Simulation summary

SrV10O15 [Cmce] was studied in r2SCAN+U, where its G equals 85 GPa and its Young's modulus E equals 219 GPa. Within r2SCAN+rVV10, Lu<sub>3</sub>Sb<sub>2</sub>Te<sub>3</sub> [I4/mmm] is found to have a G of 34 GPa and a Young's modulus E of 86 GPa. the lanthanum nickel oxide LaNiO<sub>2</sub> [P4/mmm] was studied in r2SCAN, where its G equals 73 GPa and its Young's modulus E equals 190 GPa. FrH [Pm-3m] was studied in r2SCAN, where its G equals 9 GPa and its Young's modulus E equals 22 GPa. Ca<sub>2</sub>La(O<sub>2</sub>)<sub>2</sub>F<sub>3</sub> [Cmcm] was studied in r2SCAN, where its G equals 41 GPa and its Young's modulus E equals 108 GPa. NH<sub>4</sub>GaSiO<sub>4</sub> [Pna2<sub>1</sub>] was studied in r2SCAN, where its G equals 23 GPa and its Young's modulus E equals 60 GPa. Within r2SCAN, the rhenium boride Re<sub>2</sub>B [P6<sub>3</sub>/mmc] is found to have a G of 199 GPa and a Young's modulus E of 508 GPa. In the lab, CaCO3 (R-3c) shows a Young's modulus of 88.3 GPa (polycrystal, 298 K, pressed powder compact, extrapolated to zero porosity, four-point beam flexure). In the lab, CaCO3 (calcite) shows a shear modulus of 32 GPa (298 K, average over crystal directions). Within r2SCAN, calcium carbonate [C2] is found to have a G of 28 GPa and a Young's modulus E of 74 GPa. calcium pyrovanadate [C2/m] was studied in r2SCAN+U, where its G equals 32 GPa and its Young's modulus E equals 84 GPa. Within r2SCAN, MgSi<sub>2</sub>C<sub>2</sub> [R-3m] is found to have a G of 147 GPa and a Young's modulus E of 341 GPa. Within r2SCAN, In<sub>3</sub>Se<sub>2</sub>S<sub>2</sub> [Imma] is found to have a G of 10 GPa and a Young's modulus E of 28 GPa. C14 TaMn<sub>2</sub> was studied in r2SCAN, where its G equals 115 GPa and its Young's modulus E equals 262 GPa. Within r2SCAN+rVV10, Te4S [P3221] is found to have a G of 13 GPa and a Young's modulus E of 34 GPa. the copper nickel telluride CuNiTe<sub>2</sub> [P-3m1] was studied in r2SCAN, where its G equals 28.1 GPa and its Young's modulus E equals 76.5 GPa. B6C [C2/m] was studied in r2SCAN, where its G equals 170 GPa and its Young's modulus E equals 405 GPa. AlHO [Cmmm] was studied in r2SCAN, where its G equals 96 GPa and its Young's modulus E equals 233 GPa. Within r2SCAN, the Fe-Pd compound FePd<sub>3</sub> [R-3m] is found to have a G of 58 GPa and a Young's modulus E of 158 GPa. Within r2SCAN+rVV10, CaPt2B [P6222] is found to have a G of 47 GPa and a Young's modulus E of 127 GPa. Within r2SCAN+rVV10, TaSi<sub>2</sub>P<sub>4</sub> [R3m] is found to have a G of 38 GPa and a Young's modulus E of 92 GPa. Ca2In13Sb [P4/mmm] was studied in r2SCAN+rVV10, where its G equals 6 GPa and its Young's modulus E equals 16 GPa. LaFe3CoSb12 [R-3] was studied in r2SCAN, where its G equals 71 GPa and its Young's modulus E equals 170 GPa. Ba<sub>4</sub>Sr<sub>4</sub>PbFe<sub>4</sub>Sn<sub>2</sub>O<sub>16</sub>Cl<sub>6</sub> [P-4m2] was studied in r2SCAN+U, where its G equals 20 GPa and its Young's modulus E equals 54 GPa. Within r2SCAN, the copper gallium aluminum selenide Cu<sub>2</sub>GaAlSe<sub>4</sub> [P222<sub>1</sub>] is found to have a G of 32 GPa and a Young's modulus E of 83 GPa. Cd2In6Sn2AsP9 [P1] was studied in r2SCAN+rVV10, where its G equals 32 GPa and its Young's modulus E equals 84 GPa. Within r2SCAN+rVV10, MgAl<sub>14</sub>O<sub>18</sub>(NO<sub>3</sub>)<sub>2</sub>(OH)<sub>6</sub> [P-1] is found to have a G of 59 GPa and a Young's modulus E of 149 GPa. Within r2SCAN, the molybdenum technetium beryllium silicide MoTc<sub>4</sub>BeSi<sub>2</sub> [I4/mcm] is found to have a G of 120 GPa and a Young's modulus E of 314 GPa. Th<sub>2</sub>SnGeTe<sub>2</sub> [Pmm2] was studied in r2SCAN, where its G equals 44 GPa and its Young's modulus E equals 112 GPa. the strontium tantalum oxide Sr<sub>4</sub>TaO<sub>6</sub> [I4/mcm] was studied in r2SCAN, where its G equals 63 GPa and its Young's modulus E equals 157 GPa. Within r2SCAN, the Gd-Mn-Ni-Cu compound Gd<sub>2</sub>Mn<sub>2</sub>Ni<sub>5</sub>Cu<sub>3</sub> [Cmcm] is found to have a G of 63 GPa and a Young's modulus E of 163 GPa. MgAl<sub>2</sub>SiP<sub>4</sub> [Pmn2<sub>1</sub>] was studied in r2SCAN+rVV10, where its G equals 43 GPa and its Young's modulus E equals 110 GPa. the lithium magnesium oxide LiMgO [P-3m1] was studied in r2SCAN, where its G equals 22 GPa and its Young's modulus E equals 58 GPa. PbCdSiS<sub>4</sub> [P2<sub>1</sub>2<sub>1</sub>2<sub>1</sub>] was studied in r2SCAN+rVV10, where its G equals 14 GPa and its Young's modulus E equals 38 GPa.